Simulation summary

compound & system & method & result \\
\hline
Ir(CH2CHCH2)3 adsorbed on Ir(111) precovered with 3.7 CH3C per nm² & 1.61 nm² cell & rev-vdW-DF2 & shortest C-Ir distance (adsorbate C, surface Ir) 2.15 Å; r$_{max}$(Ir–C), adsorbate-internal bonds 2.18 Å; d$_{max}$(C-C) within the adsorbate 1.48 Å \\
cyclo[CCCH2CCHCHCHCH] adsorbed on Al/Ir-terminated IrAl(110) & - & rev-vdW-DF2 & shortest C-Ir distance (adsorbate C, surface Ir) 1.98 Å; shortest C-Al distance (adsorbate C, surface Al) 2.13 Å; d$_{max}$(C-C) within the adsorbate 1.55 Å \\